DFT results

| crystal | symmetry | method | ionization energy [eV] |
|---|---|---|---|
| (100)-oriented KSc3O5 surface | P21/m | r²SCAN+rVV10 | 5.11 |
| (010)-oriented RbCuZrS3 surface | Cmcm | r²SCAN | 1.80 |